According to DFT (r2SCAN), Zr3Rh2NiGa3 (P-62m) has a density of states within about 0.2 eV of the Fermi level of 0.510 states/eV per atom.